When a magnesium dopant on a silver site in triclinic Ag2Au10Ca (P-1) (on 1 of 4 sublattice sites) is calculated with r²SCAN+SOC (remark: doubtful: it includes the strain energy of another functional's geometry), the substitution energy is -1.27 eV. We ran SCAN+rVV10 on Cl substituting for O in antiperovskite Ca3SnO (Pm-3m) (1 in 7) (remark: doubtful: it includes the strain energy of another functional's geometry) and found that its substitution energy is 4.11 eV. When a calcium dopant on a magnesium site (next to 8 Pt and 4 Zn) in monoclinic ordered Mg0.75Zn0.25Pt (C2/m) (on 1 of 12 sublattice sites) is calculated with BEEF-vdW (remark: doubtful: it includes the strain energy of another functional's geometry), the substitution energy is 0.47 eV. We ran DFT (PBEsol) on an aluminum dopant on a tin site (site 2 of 2) in monoclinic AgAs3Sn2 (Cc) (on 1 of 12 sublattice sites) and found that its substitution energy is -0.50 eV. We ran PBEsol+D3(BJ) on an arsenic dopant on a phosphorus site in orthorhombic F2KO2P (Pnma) (on 1 of 4 sublattice sites) (remark: doubtful: it includes the strain energy of another functional's geometry) and found that its substitution energy is 4.25 eV. When a zirconium dopant on a hafnium site in hexagonal Co3Hf2Mn (P6_3/mmc) (on 1 of 12 sublattice sites) is calculated with MACE-MPA-0 (machine-learned potential) (remark: not the ground state), the substitution energy is 0.22 eV. We ran OFR2 on Sb substituting for Ta in D022 TaAl3 (I4/mmm) (1 in 9) (remark: doubtful: it includes the strain energy of another functional's geometry) and found that its substitution energy is 4.45 eV. We ran DFT (r2SCAN) on a zirconium dopant on an yttrium site in monoclinic Al3Si2Y2 (C2/m) (on 1 of 8 sublattice sites) and found that its substitution energy is 0.20 eV. We ran hybrid DFT (HSE06) on a magnesium dopant on a copper site in auricupride (AuCu3) (on 1 of 24 sublattice sites) and found that its substitution energy is -0.61 eV. When niobium at a substitutional site in hcp Ag (P6_3/mmc) (on 1 of 36 sublattice sites) is calculated with hybrid DFT (HSE06), the substitution energy is 2.39 eV. We ran PET-OMat-S (machine-learned potential) on Au substituting for Hg in Mg3Cd2HgS6 (P3m1) (1 in 4) and found that its substitution energy is 0.81 eV. We ran PET-OMat-S (machine-learned potential) on a vanadium dopant on a niobium site (site 3 of 3) in monoclinic CHfN2Nb3 (C2) (on 1 of 15 sublattice sites) and found that its substitution energy is 0.37 eV. We ran DFT (r2SCAN) on a silicon dopant on a carbon site (site 4 of 4) in triclinic ordered TiTa0.75Nb0.25C2 (P-1) (on 1 of 16 sublattice sites) and found that its substitution energy is 3.72 eV. We ran r²SCAN+rVV10+SOC on an antimony dopant on a germanium site in cubic antiperovskite Ca3GeO (on 1 of 8 sublattice sites) (remark: doubtful) and found that its substitution energy is -0.82 eV. When a cadmium dopant on a copper site in tetragonal AlCuTe2 (I-42d) (on 1 of 8 sublattice sites) is calculated with DFT (r2SCAN), the substitution energy is 1.17 eV. When an antimony dopant on a tellurium site (site 2 of 2) in trigonal NbSe3TeW (P3m1) (on 1 of 6 sublattice sites) is calculated with DFT (r2SCAN) (remark: doubtful: it includes the strain energy of another functional's geometry), the substitution energy is 1.33 eV. We ran SCAN+rVV10 on Sn substituting for Ti (site 1 of 2) in La2Ti2SiO9 (C2/m) (1 in 4) (remark: doubtful: it includes the strain energy of another functional's geometry) and found that its substitution energy is 5.42 eV. We ran DFT (PBEsol) on Zr substituting for W (site 3 of 3) in Ta6W5Al (C2/m) (1 in 10) and found that its substitution energy is 0.85 eV. When Cd substituting for Fe in Rb3FeO3 (C2/m) (1 in 4) is calculated with DFT (PBEsol), the substitution energy is 1.44 eV. We ran DFT (PBEsol) on La substituting for Sc in Sc3O (R-3c) (1 in 24) and found that its substitution energy is 0.82 eV. When Ga substituting for Pb in PbB2ZrO6 (R-3) (1 in 7) is calculated with DFT (r2SCAN), the substitution energy is 2.24 eV. We ran hybrid DFT (HSE06) on a boron dopant on a carbon site in tetragonal CSi5 (P-4m2) (on 1 of 8 sublattice sites) (remark: doubtful) and found that its substitution energy is -0.24 eV. We ran PET-OMat-S (machine-learned potential) on Si substituting for Al (5-fold site) in Ca2MgZn4Al3 (C222) (1 in 9) and found that its substitution energy is -0.28 eV. We ran SevenNet-0 (machine-learned potential) on a tin dopant on a gallium site in cubic Ba2Ga6IrRu (Fm-3m) (on 1 of 24 sublattice sites) (remark: doubtful: the cells may differ in a second way, such as a distortion that only some of them made, so their differences needn't come from the stated change) and found that its substitution energy is -2.29 eV.